* Tb-Mg-Co compound TbMgCo4 (F-43m, No. 216), (111) slab, half a plane of Co termination above Mg: DFT (r2SCAN) work function Φ 3.35 eV
* Mo-Ga compound MoGa4 (Im-3m, No. 229), (211) slab, 2 Ga termination above MoGa2: DFT (r2SCAN) work function Φ 4.35 eV
* FeOTe (Pmma, No. 51), (010) slab, FeO termination above Te: r2SCAN+rVV10 work function Φ 4.15 eV
* Ni2W(CN)8 (I4/mcm, No. 140), (101) slab, C termination above C (out of CN), N (out of CN) and N: DFT (r2SCAN) work function Φ 5.02 eV
* niobium vanadium sulfide (Nb3VS6) (P6322, No. 182), (0001) slab, half a plane of V termination above 3 S: DFT (r2SCAN) work function Φ 3.89 eV
* calcium silicide (Ca5Si3) (I4/mcm, No. 140), (112) slab, 2 Ca termination above Ca: DFT (r2SCAN) work function Φ 2.34 eV
* ThAu2 (P6/mmm), (10-11) surface, ending in Au over Th: DFT (r2SCAN) work function Φ 3.59 eV
* nickel cobalt oxide (Ni2Co3O8) (C2/m, No. 12), (110) slab, O termination above O and Ni: DFT (r2SCAN) work function Φ 6.14 eV
* chromium platinum nitride (Cr3PtN) (P-4m2, No. 115), (100) slab, CrPt termination above Cr2N: DFT (r2SCAN) work function Φ 3.92 eV
* sodium ytterbium cadmium antimonide (Na2YbCdSb2) (Pmc21, No. 26), (001) slab, Na termination above Yb: r2SCAN+rVV10 work function Φ 2.95 eV
* PrRhSi2 (Cmcm), (010) surface, ending in Si over Pr: DFT (r2SCAN) work function Φ 4.51 eV
* infinite-layer SrCuO2, (101) slab, half a plane of O termination above SrCuO: DFT (r2SCAN) work function Φ 4.58 eV
* gadolinium cobalt silicide (GdCoSi3) (I4mm, No. 107), (001) slab, Co termination above 2 Si: DFT (r2SCAN) work function Φ 4.34 eV
* ThIn3 (Pm-3m), (110) surface, ending in 2 In over ThIn: DFT (r2SCAN) work function Φ 4.02 eV
* barium ruthenium germanide (BaRu2Ge2) (Fddd, No. 70), (001) slab, half a plane of Ru termination above BaGe2: DFT (r2SCAN) work function Φ 3.30 eV
* BiFeO4 (I41md), (100) surface, ending in O over BiFeO2: DFT (r2SCAN) work function Φ 6.44 eV
* NiSbS (P213), (110) surface, ending in S over Ni: DFT (r2SCAN) work function Φ 5.06 eV
* ScSn2 (I41/amd), (001) surface, ending in 2 Sn over Sc: DFT (r2SCAN) work function Φ 4.54 eV
* Hf-Ga compound Hf2Ga3 (Fdd2, No. 43), (010) slab, Ga termination above Hf: DFT (r2SCAN) work function Φ 4.48 eV
* Nb5B6 (Cmmm), (021) surface, ending in Nb over Nb and B: DFT (r2SCAN) work function Φ 3.35 eV
* La3Ni4P4O2 (I4/mmm, No. 139), (1114) slab, La (out of LaNi2P) termination above 2 O (out of LaO2), LaNi2P, P, La (out of LaNi2P) and LaO2: DFT (r2SCAN) work function Φ 3.15 eV
* Sc-Zr-Al compound Sc3ZrAl8 (R3m, No. 160), (10-11) slab, half a plane of Al termination above Sc, 3 Al, Sc, Al and Zr: DFT (r2SCAN) work function Φ 3.93 eV
* ErSi2 (P6/mmm), (0001) surface, ending in half a plane of Si over Er: DFT (r2SCAN) work function Φ 4.82 eV
* Ni-Zn-Al compound Ni6ZnAl8 (R-3, No. 148), (11-26) slab, Ni6ZnAl8 termination above Ni6ZnAl8: DFT (r2SCAN) work function Φ 4.71 eV